According to PBEsol, Fe1 Hf5 Mn4 in P4/mmm has a K$_{0}$ of 171 GPa. According to r²SCAN, N$_\text{O}$ (site 3 of 8) in O8 Se1 Ti3 in P1 (1 in 24) has a net magnetic moment of the simulation cell (spin only) of 1 μ_B and a largest atomic spin magnetic moment of 0.658 μ_B. At the r²SCAN level, a (0 0 1)-oriented surface of Co2 In1 Y1 in Pmma (21.2 Å film) (remark: doubtful) shows an E$_{vac}$ − E$_{F}$ of 3.9 eV. At the SCAN+rVV10 level, Er$_\text{Y}$ in H6 Rh1 Y1 in R$\bar{3}$m (1 in 4) (remark: doubtful: it includes the strain energy of another functional's geometry) shows a ΔE$_{sub}$ of -0.5 eV. According to HSEsol, the (001) surface of CdAs2 in P21/c (8.2 Å film) (remark: doubtful: the cells may differ in a second way, such as a distortion that only some of them made, so their differences needn't come from the stated change) has a computed minimum direct energy gap of 0.987 eV. According to r²SCAN, Pt$_\text{Rh}$ (site 4 of 4) in Nb2 Rh9 Sc1 in P4/mmm (2.78% Pt) has a unit-cell edge length a of 3.879 Å, a lattice constant c of 11.64 Å, a mean distance between the dopant and its 12 nearest neighbours of 2.758 Å and a per-atom volume change ΔV/V$_{0}$ of 0.167 %. At the r²SCAN level, a (1 0 0)-oriented surface of Cr2 O6 Re1 in P4$_{2}$/mnm (4.5 Å film) shows a nearest-neighbor distance averaged over all atoms of 1.830 Å, a vertical distance between the film's topmost and bottommost nuclei of 4.050 Å and a shortest interatomic distance of 1.803 Å. According to HSE06, Ba1 Bi1 Cu1 Se3 in P2$_{1}$/m has a unit-cell edge length a of 8.970 Å, a lattice parameter b of 4.218 Å, a lattice constant c of 9.235 Å, a mass per unit volume of 6.340 g/cc, a nearest-neighbor distance averaged over all atoms of 2.778 Å and a conventional unit cell angle β of 104.1 °. According to vdW-DF-C09, In1 Pd8 in I4/mmm (remark: doubtful: it includes the strain energy of another functional's geometry) has an E$_{form}$ of -0.2 eV atom⁻¹. At the rMS-RPBEl level, Ir4RhAl5 in P4/mmm shows a density of states within about 0.2 eV of the Fermi energy of 0.230 states/eV per atom. At the DSH level, LiH2OCl in Pmma shows a computed largest gap near E$_{F}$ of 8.981 eV and a computed energy of the lowest unoccupied state relative to the highest occupied state of 8.981 eV. At the rev-vdW-DF2 level, a (1 0 1)-oriented surface of Ag1 Zr4 in I4/mmm (9.4 Å film) shows a density of states within about 0.2 eV of the Fermi energy of 1.268 states/eV per atom. At the HSE06+D3 level, an isolated sheet of ordered ReS0.5Te1.5 in #2 (1L nanosheet) shows a nearest-neighbor distance averaged over all atoms of 2.493 Å, a thickness d from the bottommost to the topmost atom of 3.655 Å, a unit-cell edge length a of 6.830 Å and a lattice parameter b of 7.015 Å. According to PBEsol, Cu substituting for Si (10-fold site) in Ta5Si3 in Fmmm (1 in 12) has a density of states within about 0.4 eV of the Fermi energy of 0.313 states/eV per atom. At the HSE12s level, Ge3 Ir2 Ti3 in P$\bar{6}$2m shows a density of states within about 0.4 eV of the Fermi energy of 0.484 states/eV per atom. At the HSE06 level, Bi1 In1 in P4/nmm shows a density of states within about 0.2 eV of the Fermi energy of 0.234 states/eV per atom and an average v$_{F}$ of 7.673 10⁵ m/s.